First-principles data

At the SevenNet-l3i5 (machine-learned potential) level, CoAgCu2Al6 in P3m1, trigonal (ε_[0001] = +0.8%, uniaxial) shows an average volume per atom of 15.5 Å³ per atom.
At the DFT-r2SCAN level, Ge4SSe7 in C2 shows an electron band mass of 1.14 m₀.
According to DFT-PBEsol, ordered Ga0.2Sc0.8N in I4/m, tetragonal has a Debye temperature from elastic constants of 801.1 K.
According to MACE-MPA-0 (machine-learned potential), BaHfSe2 in R3m, rhombohedral has a bulk modulus K of 48 GPa.
At the DFT-PBE level, MnP-type PtGe in Pnma shows a lowest optical phonon frequency at Γ (imaginary shown as negative) of 42.57 1/cm.
According to r2SCAN+D3(BJ)-ATM, SnReS3Se in P3m1, trigonal has a DOS within ~0.4 eV of E_F of 0.375 states/eV per atom.
At the r2SCAN+rVV10 level, ordered Sn0.5Ge0.5S2 in P-3m1, trigonal shows a crystallographic density D_x of 4.134 g/cm^3, an average nearest-neighbor distance of 2.493 Å, an a-axis length of 3.538 Å, a lattice constant c of 11.84 Å and an average S-site bond length (3 nearest neighbors) of 2.493 Å.
At the DFT-PBEsol level, InAlPAs in Pmm2, orthorhombic (ε_[001] = +1%, uniaxial) shows a theoretical band gap of 0.98 eV.
According to AM05, HfZrTi2O8 in Cmm2 (+1% uniaxial strain along [100]) has a theoretical band gap of 2.32 eV.
At the DFT-PBEsol level, ZrSiC2 in P63mc, hexagonal (ε_[0001] = -2.25%, uniaxial) shows an electron band mass of 0.50 m₀.
At the PBE+D4 level, In2Ga2P3Sb in Amm2, orthorhombic (ε_[100] = -2.4%, uniaxial) shows an average volume per atom of 24.5 Å³ per atom.
According to PET-MAD-S 1.6 (machine-learned potential), TiTaCN in P4/mmm has a lowest optical phonon frequency at Γ (imaginary shown as negative) of 128.8 1/cm.
According to DFT-PBEsol, ordered In0.4Al0.6P in Imm2, orthorhombic (ε_biax = -2% in the (100) plane) has a maximum distance from P to its first-shell neighbors of 2.511 Å and a strain component in the direction normal to (100) of 1.480 %.
According to DFT-PBEsol, Ti2HfC3 in I4/mmm, tetragonal has a C33 of 550.8 GPa, a C44 of 165.1 GPa, a directionally averaged bare plasma frequency of 2.919 eV, a free-carrier plasma energy in the ab plane of 2.814 eV, an intraband plasma energy for polarisation parallel to the c axis of 3.118 eV and a direction-averaged resistivity scaling figure of merit (ρ_0λ) of 32.10 10⁻¹⁶ Ω m².
At the WC level, ordered Al0.75In0.25P in P-43m, cubic (ε_biax = -0.5% in the (001) plane) shows a theoretical minimum direct band gap of 1.583 eV.
At the DFT-HSE06 level, a nanosheet of VCrCl6 (uniaxial strain ε_yy = +0.5%, y in-plane and ⊥ shortest lattice vector) shows a maximum local spin moment of 2.954 Bohr magnetons.